Simulation summary

Ag6OF4 (Cc) | r2SCAN shifted to the HSE06 gap | calculated absorption edge offset above E_g: 0.22 eV | direct absorption onset at α = 10 μm⁻¹: 1.86 eV | α_direct at λ = 589 nm: 19 per μm | photovoltaic efficiency limit of a 0.5 μm film from direct optical transitions: 25.3 %
Cu2NiF8 (P2_1/c) | r2SCAN+U shifted to the HSE06 gap | calculated absorption edge offset above E_g: 0.07 eV | direct absorption onset at α = 10 μm⁻¹: 2.60 eV | α_direct at λ = 589 nm: 0.00 per μm | photovoltaic efficiency limit of a 0.5 μm film from direct optical transitions: 16.3 %
WMo3Se2S6 (P3m1) | r2SCAN+rVV10 shifted to the HSE06 gap | calculated absorption edge offset above E_g: 0.78 eV | direct absorption onset at α = 10 μm⁻¹: 2.14 eV | photovoltaic efficiency limit of a 0.5 μm film from direct optical transitions: 13.5 %
Ag3TeS3I (R3m) | r2SCAN+rVV10 shifted to the HSE06 gap | calculated absorption edge offset above E_g: 0.22 eV | direct absorption onset at α = 10 μm⁻¹: 2.63 eV | α_direct at λ = 589 nm: 1.1 per μm | photovoltaic efficiency limit of a 0.5 μm film from direct optical transitions: 19.3 %
Cs3W2NCl10 (I4/mmm) | r2SCAN+U+rVV10 shifted to the HSE06 gap | calculated absorption edge offset above E_g: 1.31 eV | direct absorption onset at α = 10 μm⁻¹: 2.89 eV | α_direct at λ = 589 nm: 0.076 per μm | photovoltaic efficiency limit of a 0.5 μm film from direct optical transitions: 3.9 %
NaPuCl5 (C2/c) | r2SCAN+rVV10 shifted to the HSE06 gap | calculated absorption edge offset above E_g: 0.36 eV | direct absorption onset at α = 10 μm⁻¹: 3.10 eV | α_direct at λ = 589 nm: 0.00 per μm | photovoltaic efficiency limit of a 0.5 μm film from direct optical transitions: 9.9 %
Sr2ScMoO6 (P-1) | r2SCAN+U shifted to the HSE06 gap | calculated absorption edge offset above E_g: 1.49 eV | direct absorption onset at α = 10 μm⁻¹: 3.11 eV | α_direct at λ = 589 nm: 0.70 per μm | photovoltaic efficiency limit of a 0.5 μm film from direct optical transitions: 14.9 %
Cu2Ti3Nb(PO4)6 (R3) | r2SCAN+U shifted to the HSE06 gap | calculated absorption edge offset above E_g: 0.01 eV | direct absorption onset at α = 10 μm⁻¹: 1.19 eV | photovoltaic efficiency limit of a 0.5 μm film from direct optical transitions: 31.2 %
Ba3TeSe2 (P-3m1) | r2SCAN+rVV10 shifted to the HSE06 gap | calculated absorption edge offset above E_g: 0.35 eV | direct absorption onset at α = 10 μm⁻¹: 3.06 eV | α_direct at λ = 589 nm: 0.00 per μm | photovoltaic efficiency limit of a 0.5 μm film from direct optical transitions: 6.6 %
FrNa2Cu3P2 (R-3m) | r2SCAN shifted to the HSE06 gap | calculated absorption edge offset above E_g: 0.01 eV | direct absorption onset at α = 10 μm⁻¹: 2.09 eV | α_direct at λ = 589 nm: 12 per μm | photovoltaic efficiency limit of a 0.5 μm film from direct optical transitions: 32.7 %
KBiSnI6 (P312) | r2SCAN+rVV10 shifted to the HSE06 gap | calculated absorption edge offset above E_g: 0.11 eV | direct absorption onset at α = 10 μm⁻¹: 3.55 eV | α_direct at λ = 589 nm: 0.00 per μm | photovoltaic efficiency limit of a 0.5 μm film from direct optical transitions: 7.7 %
MnFe3Te4 (Cm) | r2SCAN shifted to the HSE06 gap | calculated absorption edge offset above E_g: 0.20 eV | direct absorption onset at α = 10 μm⁻¹: 1.78 eV | α_direct at λ = 589 nm: 19 per μm | photovoltaic efficiency limit of a 0.5 μm film from direct optical transitions: 26.4 %
CuZn2IrO6 (P2_1/c) | r2SCAN shifted to the HSE06 gap | calculated absorption edge offset above E_g: 0.05 eV | direct absorption onset at α = 10 μm⁻¹: 1.46 eV | α_direct at λ = 589 nm: 41 per μm | photovoltaic efficiency limit of a 0.5 μm film from direct optical transitions: 31.5 %
YAlSe3 (Pm) | r2SCAN+rVV10 shifted to the HSE06 gap | calculated absorption edge offset above E_g: 0.13 eV | direct absorption onset at α = 10 μm⁻¹: 3.58 eV | α_direct at λ = 589 nm: 0.00 per μm | photovoltaic efficiency limit of a 0.5 μm film from direct optical transitions: 10.9 %
MgCdTeSe (R3m) | r2SCAN shifted to the HSE06 gap + spin-orbit coupling | calculated absorption edge offset above E_g: 0.32 eV | direct absorption onset at α = 10 μm⁻¹: 3.34 eV | α_direct at λ = 589 nm: 1.8 per μm | photovoltaic efficiency limit of a 0.5 μm film from direct optical transitions: 22.1 %
AuInS2 (P2_1) | r2SCAN+rVV10 shifted to the HSE06 gap | calculated absorption edge offset above E_g: 0.57 eV | direct absorption onset at α = 10 μm⁻¹: 3.69 eV | α_direct at λ = 589 nm: 0.34 per μm | photovoltaic efficiency limit of a 0.5 μm film from direct optical transitions: 17.4 %
AgMnZrS4 (Imma) | r2SCAN shifted to the HSE06 gap | calculated absorption edge offset above E_g: 0.32 eV | direct absorption onset at α = 10 μm⁻¹: 1.05 eV | α_direct at λ = 589 nm: 16 per μm | photovoltaic efficiency limit of a 0.5 μm film from direct optical transitions: 16.1 %
VMoTe4 (P-6m2) | r2SCAN+rVV10 shifted to the HSE06 gap | calculated absorption edge offset above E_g: 0.41 eV | direct absorption onset at α = 10 μm⁻¹: 1.35 eV | α_direct at λ = 589 nm: 28 per μm | photovoltaic efficiency limit of a 0.5 μm film from direct optical transitions: 10.3 %
Ba4TeSe3 (I4/mmm) | r2SCAN+rVV10 shifted to the HSE06 gap | calculated absorption edge offset above E_g: 0.19 eV | direct absorption onset at α = 10 μm⁻¹: 3.12 eV | α_direct at λ = 589 nm: 0.00 per μm | photovoltaic efficiency limit of a 0.5 μm film from direct optical transitions: 7.1 %
AlSiP (P3m1) | r2SCAN shifted to the HSE06 gap | calculated absorption edge offset above E_g: 1.05 eV | direct absorption onset at α = 10 μm⁻¹: 3.21 eV | α_direct at λ = 589 nm: 0.00 per μm | photovoltaic efficiency limit of a 0.5 μm film from direct optical transitions: 4.8 %
NiAu2InO6 (C2/c) | r2SCAN+U shifted to the HSE06 gap | calculated absorption edge offset above E_g: 0.02 eV | direct absorption onset at α = 10 μm⁻¹: 3.15 eV | α_direct at λ = 589 nm: 0.00 per μm | photovoltaic efficiency limit of a 0.5 μm film from direct optical transitions: 17.2 %
CaNb10O18 (Pc) | r2SCAN shifted to the HSE06 gap | calculated absorption edge offset above E_g: 0.20 eV | direct absorption onset at α = 10 μm⁻¹: 1.72 eV | α_direct at λ = 589 nm: 35 per μm | photovoltaic efficiency limit of a 0.5 μm film from direct optical transitions: 24.2 %
KMg4Bi3 (P4/mmm) | r2SCAN shifted to the HSE06 gap + spin-orbit coupling | calculated absorption edge offset above E_g: 0.37 eV | direct absorption onset at α = 10 μm⁻¹: 1.72 eV | α_direct at λ = 589 nm: 18 per μm | photovoltaic efficiency limit of a 0.5 μm film from direct optical transitions: 6.9 %
HgCd2S3 (Cmc2_1) | r2SCAN+rVV10 shifted to the HSE06 gap | calculated absorption edge offset above E_g: 0.03 eV | direct absorption onset at α = 10 μm⁻¹: 2.92 eV | α_direct at λ = 589 nm: 5.8 per μm | photovoltaic efficiency limit of a 0.5 μm film from direct optical transitions: 28.9 %